Task: estimate the transition-state theory on r2SCAN+rVV10 result for the reaction O-H* + MoO2Cl2 → O-MoO2Cl* + HCl at a full inhibitor layer of 3-hexyne (bound by hexyne + H* → C6H11*; 2.8 per nm²) on OH-covered wurtzite CoO(0001) (5.7 bridging OH/nm²) as a model for the native oxide on Co (10 Pa gas pressure, 1.40 nm² cell) (remark: not checked against measurements; a higher saddle may lie on the way; an unconfirmed saddle; with estimated vibrations).
Answer: Ea(from adsorbed state, 400 °C) in the Arrhenius rate law 1.13 eV, log10 of the prefactor of the reaction from the adsorbed state in s⁻¹ at 400 °C 12.0, log10 of the surface reaction rate constant relative to the adsorbed state, k in s⁻¹, T = 400 °C 3.5 and log10 of the reactive uptake coefficient at 400 °C -10.3

Q: What does transition-state theory on rev-vdW-DF2//r2SCAN+rVV10 give for the reaction O-H* + AlHMe2 → O-AlHMe* + CH4 (AlHMe2 = hydridodimethylaluminium) at a full inhibitor layer of (dimethylamino)trimethylsilane (bound by SiMe3(NMe2) + H* → SiC3H9* + C2H7N; 2.8 per nm²) on amorphous SiO2 with 4.1 OH per nm² (1.45 nm² cell, gas at 10 Pa) (remark: not checked against measurements; one patch of a glass that a learned potential made; the slab has a lower form; with estimated vibrations)?
A: The Ea(from adsorbed state, 250 °C) in the Arrhenius rate law is 0.70 eV, the log10 of the surface reaction rate constant relative to the adsorbed state, k in s⁻¹, T = 250 °C is 6.5, the common logarithm of the rate coefficient for the reverse process (per second) at 250 °C is -7.0 and the log10 of the reactive uptake coefficient at 250 °C is -8.4.

Task: estimate the transition-state theory on optB88-vdW//r2SCAN+rVV10 result for the reaction MoCl5 → MoCl4* + Cl* at a full inhibitor layer of butanal (bound by butanal → C4H7O* + ½ H2; 4.0 per nm²), less one molecule per cell, on W (110), bare (10 Pa gas pressure, 1.48 nm² cell) (remark: not checked against measurements; other bonds change too; the inhibitors move aside, over an unknown barrier; with estimated vibrations).
Answer: Ea(from adsorbed state, 400 °C) in the Arrhenius rate law 0.83 eV, log10 of the surface reaction rate constant relative to the adsorbed state, k in s⁻¹, T = 400 °C 7.0, common logarithm of the rate coefficient for the reverse process (per second) at 400 °C 12.6 and log10 of the forward turnover frequency in s⁻¹ at 400 °C, neglecting the reverse reaction 4.1

Q: What does transition-state theory on optB88-vdW//r2SCAN+rVV10 give for the reaction RuCpEt(CO)2 → Ru(C5H5)Et(CO)* + CO* (RuCpEt(CO)2 = dicarbonyl(cyclopentadienyl)(ethyl)ruthenium) at a full inhibitor layer of aniline (bound by aniline → C6H6N* + ½ H2; 5.4 per nm²), less one molecule per cell, on Cu (111), bare (10 Pa gas pressure, 1.48 nm² cell) (remark: not checked against measurements; a lower path may exist; a surface atom is drawn up, over an unknown barrier; from a constrained structure, not a true saddle; the inhibitors move aside, over an unknown barrier; with estimated vibrations)?
A: The Ea(from adsorbed state, 250 °C) in the Arrhenius rate law is 3.32 eV, the log10 of the surface reaction rate constant relative to the adsorbed state, k in s⁻¹, T = 250 °C is -19.7 and the log10 of the reactive uptake coefficient at 250 °C is -31.5.

Q: What does transition-state theory on optB88-vdW//r2SCAN+rVV10 give for the reaction GaMe3 → GaMe2* + Me* (GaMe3 = trimethylgallium) at a full inhibitor layer of aniline (bound by aniline → C6H6N* + ½ H2; 4.5 per nm²), less one molecule per cell, on clean TiN (100) facet (10 Pa gas pressure, 1.78 nm² cell) (remark: not checked against measurements; from a constrained structure, not a true saddle; with estimated vibrations)?
A: The Ea(from adsorbed state, 250 °C) in the Arrhenius rate law is 0.63 eV, the log10 of the surface reaction rate constant relative to the adsorbed state, k in s⁻¹, T = 250 °C is 4.5, the common logarithm of the rate coefficient for the reverse process (per second) at 250 °C is 12.0 and the log10 of the forward turnover frequency in s⁻¹ at 250 °C, neglecting the reverse reaction is 0.4.

Task: estimate the transition-state theory on optB88-vdW//r2SCAN+rVV10 result for the reaction [C4H9O3P]H* + Hf(NMe2)4 → [C4H9O3P]Hf(NMe2)3* + HNMe2 (Hf(NMe2)4 = tetrakis(dimethylamido)hafnium) at a full inhibitor layer of butylphosphonic acid (bound by BuPO3H2 → PC4H10O3* + ½ H2; 5.4 per nm²), less one molecule per cell, on bare Co(0001) (1.47 nm² cell, gas at 10 Pa) (remark: not checked against measurements; an unconfirmed saddle; with estimated vibrations).
Answer: Ea(from adsorbed state, 250 °C) in the Arrhenius rate law 1.84 eV, log10 of the surface reaction rate constant relative to the adsorbed state, k in s⁻¹, T = 250 °C -7.8 and log10 of the reactive uptake coefficient at 250 °C -19.0

Q: What does transition-state theory on r2SCAN+rVV10 give for the reaction Ru(cymene)(chd·H)* + H2 → RuH(cymene)* + chd·H2 on amorphous HfO2 with 6.7 OH per nm², carrying the product of O-H* + Ru(cymene)(chd) → O-Ru(cymene)(chd·H)* (1.19 nm² cell, gas at 10 Pa) (remark: not checked against measurements; a lower path may exist; an unconfirmed saddle; one patch of a glass that a learned potential made; with estimated vibrations)?
A: The Ea(from adsorbed state, 250 °C) in the Arrhenius rate law is 1.23 eV, the log10 of the prefactor of the reaction from the adsorbed state in s⁻¹ at 250 °C is 12.6, the log10 of the surface reaction rate constant relative to the adsorbed state, k in s⁻¹, T = 250 °C is 0.7 and the log10 of the reactive uptake coefficient at 250 °C is -13.1.

Task: estimate the transition-state theory on r2SCAN+rVV10 result for the reaction Hf(NEtMe)4 → C12H31HfN4* + H* (by C-H scission, on the surface's metal atoms; Hf(NEtMe)4 = tetrakis(ethylmethylamido)hafnium) on bare cubic TaN(100), distorted (1.54 nm² cell, gas at 10 Pa) (remark: this method missed its lab check on sticking probabilities; a structure isn't fully relaxed; the ideal slab's distortion is peculiar to this cell; with estimated vibrations).
Answer: Ea(from adsorbed state, 250 °C) in the Arrhenius rate law 0.97 eV, log10 of the prefactor of the reaction from the adsorbed state in s⁻¹ at 250 °C 13.0, log10 of the surface reaction rate constant relative to the adsorbed state, k in s⁻¹, T = 250 °C 3.7, common logarithm of the rate coefficient for the reverse process (per second) at 250 °C -6.6 and log10 of the reactive uptake coefficient at 250 °C 0.0

Q: What does transition-state theory on r2SCAN+rVV10 give for the reaction TaCl5 → TaCl4* + Cl* at a full inhibitor layer of (dimethylamino)trimethylsilane (bound by SiMe3(NMe2) → SiC5H14N* + ½ H2; 1.9 per nm²), less one molecule per cell, on Ru (0001), bare (10 Pa gas pressure, 1.57 nm² cell) (remark: not checked against measurements; an unconfirmed saddle; with estimated vibrations)?
A: The Ea(from adsorbed state, 400 °C) in the Arrhenius rate law is 0.30 eV, the log10 of the prefactor of the reaction from the adsorbed state in s⁻¹ at 400 °C is 13.2, the log10 of the surface reaction rate constant relative to the adsorbed state, k in s⁻¹, T = 400 °C is 11.0, the common logarithm of the rate coefficient for the reverse process (per second) at 400 °C is 10.1 and the log10 of the forward turnover frequency in s⁻¹ at 400 °C, neglecting the reverse reaction is 4.0.

Q: What does transition-state theory on rev-vdW-DF2//r2SCAN+rVV10 give for the reaction Ru(EtCp)2 → C14H17Ru* + H* (by C-H scission; Ru(EtCp)2 = bis(ethylcyclopentadienyl)ruthenium) at a full inhibitor layer of (dimethylamino)trimethylsilane (bound by SiMe3(NMe2) → SiC4H12N* + CH3*; 1.1 per nm²) on bare W-terminated (0001) surface of WC (10 Pa gas pressure, 0.88 nm² cell) (remark: not checked against measurements; an unconfirmed saddle; crowded by its periodic images; with estimated vibrations)?
A: The Ea(from adsorbed state, 250 °C) in the Arrhenius rate law is 0.43 eV and the log10 of the surface reaction rate constant relative to the adsorbed state, k in s⁻¹, T = 250 °C is 9.3.

Q: What does transition-state theory on r2SCAN+rVV10 give for the reaction Mo(PhEt)2 → Mo(PhEt)* + PhEt (Mo(PhEt)2 = bis(ethylbenzene)molybdenum) on 4H-SiC(0001) slab with every top-layer silicon atom terminated by one hydrogen atom (10 Pa gas pressure, 0.98 nm² cell) (remark: this method missed its lab check on sticking probabilities; a lower path may exist; crowded by its periodic images; on the hexagonally stacked one of this polytype's two terraces)?
A: The Ea(from adsorbed state, 250 °C) in the Arrhenius rate law is 2.18 eV, the log10 of the prefactor of the reaction from the adsorbed state in s⁻¹ at 250 °C is 13.1 and the log10 of the surface reaction rate constant relative to the adsorbed state, k in s⁻¹, T = 250 °C is -8.0.

Q: What does transition-state theory on optB88-vdW//r2SCAN+rVV10 give for the reaction O-H* + Mo(cht)(CO)3 → O-Mo(CO)3(cht·H)* (Mo(cht)(CO)3 = tricarbonyl(cycloheptatriene)molybdenum) on native oxide of tungsten, modeled as amorphous WO3 with 4.1 OH per nm² (10 Pa gas pressure, 1.46 nm² cell) (remark: r2SCAN+rVV10 missed its lab check on sticking probabilities; a lower path may exist; one patch of a glass that a learned potential made)?
A: The Ea(from adsorbed state, 250 °C) in the Arrhenius rate law is 0.86 eV, the log10 of the surface reaction rate constant relative to the adsorbed state, k in s⁻¹, T = 250 °C is 4.3, the common logarithm of the rate coefficient for the reverse process (per second) at 250 °C is 2.9 and the log10 of the forward turnover frequency in s⁻¹ at 250 °C, neglecting the reverse reaction is -0.8.

Task: estimate the transition-state theory on rev-vdW-DF2//r2SCAN+rVV10 result for the reaction [C4H9S]* + HfCl4 → Cl* + [C4H9S]HfCl3 at a full inhibitor layer of butanethiol (bound by BuSH → C4H9S* + ½ H2; 5.7 per nm²) on Ir (111), bare (10 Pa gas pressure, 1.59 nm² cell) (remark: not checked against measurements; from a constrained structure, not a true saddle; the top may be a constrained point on the way into the layer; with estimated vibrations).
Answer: Ea(from adsorbed state, 250 °C) in the Arrhenius rate law 3.02 eV, log10 of the surface reaction rate constant relative to the adsorbed state, k in s⁻¹, T = 250 °C -16.4, common logarithm of the rate coefficient for the reverse process (per second) at 250 °C -4.9 and log10 of the reactive uptake coefficient at 250 °C -31.8

Task: estimate the transition-state theory on ωB97M-V//r2SCAN+rVV10 result for the reaction O-H* + MoO2(acac)2 → O-MoO2(acac)* + Hacac (MoO2(acac)2 = bis(acetylacetonato)dioxomolybdenum) at a full inhibitor layer of bis(dimethylamino)dimethylsilane (bound by SiMe2(NMe2)2 + H* → SiC4H12N* + C2H7N; 1.8 per nm²) on amorphous Al2O3 with 7.2 OH per nm² (1.11 nm² cell, gas at 10 Pa) (remark: not checked against measurements; a higher saddle may lie on the way; an unconfirmed saddle; crowded by its periodic images; one patch of a glass that a learned potential made; the slab has a lower form; with estimated vibrations).
Answer: Ea(from adsorbed state, 250 °C) in the Arrhenius rate law 0.78 eV and log10 of the surface reaction rate constant relative to the adsorbed state, k in s⁻¹, T = 250 °C 2.6

Task: estimate the transition-state theory on HSE06-D3(BJ)//r2SCAN+rVV10 result for the reaction Si-H* + HfCl4 → Si-Cl* + HfHCl3 on hydrogen-terminated silicon (110) surface with one H atom on each topmost Si (10 Pa gas pressure, 1.25 nm² cell) (remark: r2SCAN+rVV10 missed its lab check on sticking probabilities).
Answer: Ea(from adsorbed state, 250 °C) in the Arrhenius rate law 1.30 eV, log10 of the surface reaction rate constant relative to the adsorbed state, k in s⁻¹, T = 250 °C -0.6, common logarithm of the rate coefficient for the reverse process (per second) at 250 °C 9.4 and log10 of the reactive uptake coefficient at 250 °C -12.6

Q: What does transition-state theory on optB88-vdW//r2SCAN+rVV10 give for the reaction Ru(cymene)* + H2 → RuH(cymene)* + H* (with that H on an atom that held the fragment) on amorphous MoO3 with 4.1 OH per nm² (a model of molybdenum's native oxide), carrying the product of Ru(cymene)(chd) → Ru(cymene)* + chd (10 Pa gas pressure, 1.46 nm² cell) (remark: not checked against measurements; a lower path may exist; from a constrained structure, not a true saddle; includes a rearrangement of the surface; one patch of a glass that a learned potential made; the precursor's own reaction is doubtful; with estimated vibrations)?
A: The Ea(from adsorbed state, 250 °C) in the Arrhenius rate law is 0.28 eV, the log10 of the surface reaction rate constant relative to the adsorbed state, k in s⁻¹, T = 250 °C is 11.5 and the log10 of the forward turnover frequency in s⁻¹ at 250 °C, neglecting the reverse reaction is 2.4.

Task: estimate the transition-state theory on optB88-vdW//r2SCAN+rVV10 result for the reaction Ge-H* + Si2H6 → Ge-SiH2(SiH3)* + H2 on Ge(100)-(2×1), with one H on each dimer atom (1.28 nm² cell, gas at 10 Pa) (remark: r2SCAN+rVV10 missed its lab check on sticking probabilities; other bonds change too).
Answer: Ea(from adsorbed state, 250 °C) in the Arrhenius rate law 1.54 eV, log10 of the surface reaction rate constant relative to the adsorbed state, k in s⁻¹, T = 250 °C -1.6, common logarithm of the rate coefficient for the reverse process (per second) at 250 °C -5.6 and log10 of the reactive uptake coefficient at 250 °C -13.8

Q: What does transition-state theory on r2SCAN+rVV10 give for the reaction RuCp2 → C10H9Ru* + H* (by C-H scission, on the surface's metal atoms; RuCp2 = bis(cyclopentadienyl)ruthenium) on O-precovered Mo(110) (θ = 0.5 ML, threefold hollows, 2×1 structure) (10 Pa gas pressure, 1.12 nm² cell) (remark: this method missed its lab check on sticking probabilities)?
A: The Ea(from adsorbed state, 250 °C) in the Arrhenius rate law is 0.64 eV, the log10 of the prefactor of the reaction from the adsorbed state in s⁻¹ at 250 °C is 12.4, the log10 of the surface reaction rate constant relative to the adsorbed state, k in s⁻¹, T = 250 °C is 6.2, the common logarithm of the rate coefficient for the reverse process (per second) at 250 °C is 4.6 and the log10 of the reactive uptake coefficient at 250 °C is -2.9.